{"formula": "Sc₂InGaO₆ (scandium indium gallium oxide)", "sg": "Cm", "case": "ε_[010] = -0.75%, uniaxial", "xc": "PBE", "remark": "doubtful", "hole effective mass m_h* harmonically averaged over directions [m_0]": 2.569}
{"formula": "SnCSi₂O₈", "sg": "Immm", "xc": "mBJ", "hole effective mass m_h* harmonically averaged over directions [m_0]": 2.027}
{"formula": "MgSn₅O₆ (magnesium tin oxide)", "sg": "Cm", "xc": "r2SCAN", "hole effective mass m_h* harmonically averaged over directions [m_0]": 0.827}
{"formula": "HfZrSi₂O₈", "sg": "I-4", "case": "+2% [001] uniaxial strain, lateral dimensions fixed", "xc": "PBEsol", "hole effective mass m_h* harmonically averaged over directions [m_0]": 1.521, "strain energy per atom [meV atom⁻¹]": 3.723, "uniaxial stress (+ tensile, − compressive) [GPa]": 6.320}
{"formula": "SrCdS2O8", "sg": "Amm2", "xc": "LDA", "remark": "doubtful", "hole effective mass m_h* harmonically averaged over directions [m_0]": 3.666}
{"formula": "K₄Cl₃Br", "sg": "Pmmm", "xc": "LDA", "hole effective mass m_h* harmonically averaged over directions [m_0]": 0.910}
{"formula": "SbAlO₃", "sg": "P4mm", "case": "pressure: 0.5 GPa", "xc": "rev-vdW-DF2", "hole effective mass m_h* harmonically averaged over directions [m_0]": 0.444}
{"formula": "K2Ca2Cl5Br", "sg": "Cmmm", "xc": "RPBE", "remark": "doubtful", "hole effective mass m_h* harmonically averaged over directions [m_0]": 1.694}